Computed values

- bulk InAs (F-43m) in which 3.12% of the indium sites are occupied by magnesium (impurity density 5.6×10²⁰ cm⁻³), neutral dopant in a periodic supercell, lattice parameters fixed at undoped r2SCAN+rVV10 values, -43m site symmetry: r2SCAN meta-GGA (remark: not checked against measurements) mean nearest-neighbour distance of magnesium 2.585 Å, Mg offset from the regular lattice position 0.00 Å, mean bond distance between the atom to be replaced and its first neighbours in the perfect host crystal 2.634 Å